With ωB97M-V//ωB97X-D3(BJ), we obtain for the gas-phase dissociation Nb(NEt2)3⁻ → Nb(NEt2)2 + NEt2⁻ (remark: not checked against measurements) a D(0 K) of 2.96 eV.